DFT results

FeAlO4 (space group I41md), neutral Al vacancy, 36-atom cell by WC (remark: not the ground state; doubtful: the moment doesn't fit the electron count, so bands are partly filled on this k-mesh) → calculated energy gap between occupied and unoccupied states 0.000 eV
Nb<sub>7</sub>O<sub>12</sub>Ta (space group R3) by HSE06 → volume 13.5 Å^3/atom
BiLa<sub>2</sub>S (space group R-3m), Sr-for-La substitution, sublattice concentration 1/14 by r2SCAN → mean density of states in a window of roughly ±0.4 eV centred on E<sub>F</sub> 0.431 states/eV per atom
LaBi2AlO6 (space group R3, rhombohedral), Sr-for-La substitution, 1 out of 4 by PBEsol → lattice constant a 5.798 angstrom, lattice parameter c 14.72 angstrom, mean dopant-site bond length (CN = 6) 2.508 angstrom, relative change in volume per atom 0.717 %